dhcp K, (101̄0) face, 16.3 Å thick film | PBEsol | vacuum work function 2.42 eV [experimental value: K (Im-3m): work function 2.22 eV (average value)]
tetragonal TiMoN in I4̄m2, (100) face, 6.4 Å thick film | LDA | vacuum work function 4.19 eV
rhombohedral AgCuAl₂ in R3m, (112̄0) face, 4.3 Å thick film | r2SCAN | vacuum work function 4.24 eV
monoclinic PdTa₂S₄Se₂ in Cm, two-dimensional (2D) nanosheet, number of layers: 1 | PBE+D3(BJ) (remark: doubtful) | vacuum work function 5.30 eV